Calculated properties

α-cristobalite SiO2(101) slab terminated by 4.9 single Si–OH groups per nm² of surface, etch step (*NH)SiF3 + HF(g) + H2O(g) → *NH2 + H2O(g) + SiF4(g) (HF breaking the last Si-N back bond, with H2O as the proton's relay), 1.63 nm² slab model
functional: rev-vdW-DF2//r2SCAN+rVV10
remark: r2SCAN+rVV10 missed its lab check on barriers; a lower path may exist
E_act (adsorbed reactants → TS): 0.80 eV
energy of the transition state with respect to the infinitely separated reactants: -0.47 eV
reverse barrier from an intermediate: 0.95 eV
effective barrier (largest energy rise from an earlier to a later state along the pathway, including desorption): 0.80 eV